Simulation summary

Compound	Theory	Result
HKMG stack (TiC metal, 1.8 nm HfO₂ high-k, 0.4 nm SiO₂ IL) with 1 Al at the cap plane, 2 N at the O plane and 4 Al at the contact plane	DFT (PBEsol)	ideal work of adhesion 6.25 J m-2
Co-first type-A NiSi₂ contact to 3 × 10²⁰ cm⁻³ doped Si	DFT (PBEsol)	ideal work of adhesion 2.47 J m-2
2.5 nm HfO₂ film on 0.5 nm SiO₂ with a top electrode of TaC, 3 N in the oxygen atomic layer and 4 Re in the contact layer	DFT (PBE)	ideal work of adhesion 6.07 J m-2
B-type CoSi₂ contact to 2.05 × 10²⁰ cm⁻³ doped Si with 1/3 monolayer of Al in atomic plane 0	LDA	ideal work of adhesion 3.52 J m-2; depth of the Fermi level in the slab's own bands 0.00 eV; log10 specific contact resistivity, n-type -8.87 Ω cm²; log₁₀ ρc,p -8.86 Ω cm²